Simulation summary

Task: estimate the RPBE result for interstitial carbon atom at the 1/2⟨111⟩ edge dislocation in cubic Fe in Im-3m, no. 229 (b = 1/2⟨111⟩, ξ ∥ ⟨112⟩, (110) glide plane, defect repeated periodically every 7.0 Å along the line) (remark: functionals differ widely in iron).
Answer: Hirshfeld-projected atomic moment of carbon at the dislocation core 0.10 μB